{"compound": "doubly H-occupied O vacancy in low-density a-InGaZnO4, ρ = 4.75 g cm⁻³", "method": "DD-PBE0", "remark": "a learned potential made the glass; not checked against measurements", "σ of the lowest single-hop E_m over sites (H transfer from metal to metal, charge 0) [eV]": 0.34}
{"compound": "one H substituting for O in amorphous In-Ga-Zn oxide (In:Ga:Zn = 2:1:1)", "method": "r²SCAN", "remark": "a learned potential made the glass; not checked against measurements", "site-to-site standard deviation of the minimum single-hop barrier from metal-bound H to a hydroxyl, q = +1 [eV]": 0.25, "σ of the lowest single-hop E_m over sites (H transfer from metal to metal, charge +1) [eV]": 0.53}
{"compound": "V_O filled by one H in amorphous In-Zn-O, In:Zn = 1:1", "method": "HSE06", "remark": "a learned potential made the glass; not checked against measurements; in r2SCAN it would probably ionise first at some sites", "site-to-site standard deviation of the minimum single-hop barrier from metal-bound H to a hydroxyl, q = +1 [eV]": 0.32}
{"compound": "V_O-2H complex in a-InZnO with In:Zn = 1:5", "method": "HSE06 (relaxed in HSE06)", "remark": "a learned potential made the glass; not checked against measurements; a larger cell would probably lower r2SCAN's barrier at most sites", "site-to-site standard deviation of the lowest single-hop barrier from two metal-bound H atoms to one metal-bound H and a hydroxyl group in charge state 0 [eV]": 0.36}
{"compound": "O vacancy in amorphous In–Ga–Zn–O with a cation ratio In:Ga:Zn of 5:1:3", "method": "DD-PBE0", "remark": "a learned potential made the glass; not checked against measurements; in r2SCAN it would probably ionise first at most sites; a larger cell would probably lower r2SCAN's barrier at most sites", "site-to-site standard deviation of the minimum single-hop vacancy migration barrier, q = 0 [eV]": 0.60}
{"compound": "interstitial H in amorphous In-Ga-Zn-O with an In:Ga:Zn atomic ratio of 1:4:1", "method": "HISS", "remark": "a learned potential made the glass; not checked against measurements; in r2SCAN it would probably ionise first at some sites", "σ of the lowest single-hop E_m over sites (H transfer from metal to metal, charge -1) [eV]": 0.46}
{"compound": "an O vacancy in amorphous Ga-Zn oxide (Ga:Zn = 1:5)", "method": "DD-PBE0", "remark": "a learned potential made the glass; not checked against measurements", "site-to-site standard deviation of the minimum single-hop vacancy migration barrier, q = +2 [eV]": 0.41}
{"compound": "O vacancy holding two H in amorphous In-Ga-Zn oxide (In:Ga:Zn = 4:1:1)", "method": "HISS", "remark": "a learned potential made the glass; not checked against measurements; in r2SCAN it would probably ionise first at some sites; a larger cell would probably lower r2SCAN's barrier at most sites", "standard deviation across sites of the lowest single-step barrier for H2 formation from two metal-bound H atoms in charge state 0 [eV]": 0.60}